Computed values

With optB88-vdW//rev-vdW-DF2, we obtain for the dissociation of adsorbed CH₃OH into CH₃O* and H* on Ru(0001) bearing 1.3 1,5-cyclooctadiene per nm² (1.59 nm² cell, cod: 1,5-cyclooctadiene) (remark: the same calculation in rev-vdW-DF2 missed its lab check on clean surfaces' barriers; any barrier to entering the layer is left out) an E_TS − E(gas-phase reactant) of 0.00 eV.
With r²SCAN+rVV10//rev-vdW-DF2, we obtain for the reaction Rh(acac)(cod)* → Rh(CH3C(O)CHC(CH2)O)(cod)* + H* on Rh(111) precovered with 23.5 B per nm² (1.57 nm² cell, acac: acetylacetonate, cod: 1,5-cyclooctadiene) (remark: the same calculation in rev-vdW-DF2 missed its lab check on clean surfaces' barriers; the layer has a lower arrangement that the search missed; the surface itself rearranges; the search may have missed a lower arrangement of the layer; the slab's lower magnetic state isn't used) an E_TS − E(gas-phase reactant) of -1.48 eV.